Simulation summary

crystal	symmetry	system	theory	remark	result	lab value
La₆IrCo(101̄0) surface	No. 148	d_slab = 5.9 Å	HSE06	-	workfunction 2.55 eV	-
Ta₂Cr₂O₁₁	No. 166	H substitutional on O (site 3 of 3), 1-in-22 replacement	r²SCAN+rVV10	doubtful	ΔE_sub 3.01 eV	-
Sr₂AgZn(110) surface	No. 123	d_slab = 5.4 Å	r2SCAN	-	surface energy σ 0.55 J/m2	-
Ba2As	Fm-3m	-	PBEsol	-	density of states within about 0.2 eV of the Fermi energy 0.818 states/eV per atom; mean Fermi velocity ⟨v_F⟩ 3.437 10⁵ m/s	-
Mn₃Fe(100) surface	No. 139	d_slab = 7.0 Å	PBEsol	doubtful	mean nearest-neighbour distance 2.325 Å; separation of the film's two opposite outermost atomic planes 6.128 Å; shortest interatomic distance 2.304 Å	-
Mg₂MnRh₃	No. 123	Zn substitutional on Mg, 1-in-8 replacement	N12	-	density of states within about 0.4 eV of the Fermi energy 0.796 states/eV per atom; total magnetic moment per cell 0.062 μB; highest spin moment of any atom 3.249 μB	-
ScMoC₂	-	(112̄0)-oriented film, ca. 8 Å thick, in the ordered crystal's own setting	r2SCAN	-	workfunction 3.64 eV	-
Zr₈C₃N₂	No. 12	-	HSE06	-	computed electronic band gap 0.00 eV	-
bct elemental tin(001) surface	No. 139	d_slab = 21.9 Å	WC	doubtful: it includes the strain energy of another functional's geometry	surface energy σ 0.56 J/m2	Sn (I41/amd): mean surface energy 0.685 J/m² (solid-vapour, at the melting point)
AgCd₂GaS₄(100) surface	No. 121	d_slab = 11.5 Å	HSE12	-	computed min. direct gap 2.628 eV	bulk AgCd2GaS4 (orthorhombic, Pmn21): optical gap 2.15 eV (300 K)
SiSbSe₃	-	neutral Se monovacancy in a sheet, 30-atom simulation cell, with respect to the elemental phases	PET-OMAD-S (machine-learned potential)	-	formation energy E_f 1.83 eV	-
CaAg₃Ga₃(010) surface	No. 11	d_slab = 4.4 Å	PBEsol	-	mean nearest-neighbour distance 2.664 Å; separation of the film's two opposite outermost atomic planes 2.580 Å; shortest interatomic distance 2.537 Å	-